DFT results

tetragonal RhSn2(101) (space group I4/mcm), film thickness 10.6 Å
functional: r²SCAN
mean distance to the closest neighbouring atom: 2.708 angstrom
slab thickness between the outermost nuclei: 9.191 angstrom
shortest interatomic distance: 2.634 angstrom

Au2Cu2Sn (space group P4/mbm), (100) surface, 10.4 Å film
functional: r²SCAN
mean distance to the closest neighbouring atom: 2.574 angstrom
slab thickness between the outermost nuclei: 8.884 angstrom
shortest interatomic distance: 2.386 angstrom